DFT results

When a defect pair of a C-for-N substitution and a B vacancy defect in hexagonal BN (at the measured lattice, charge -1, spin 1/2, about C1 symmetry, nucleus: B with 3 N at 1.42 to 1.47 Å, 2.4 Å from the atom with the most spin) is calculated with DD-PBE0 on HSE06 geometries (remark: a lower, rearranged state exists), the isotropic hyperfine parameter a for ¹¹B is 0.53 MHz, the axial part b of the boron-11 hyperfine tensor (where A∥ = a + 2b) is 1.67 MHz, the ¹¹B quadrupolar coupling constant C_Q is 3.71 MHz and the net spin within the atom's Voronoi cell is 0.029 electrons.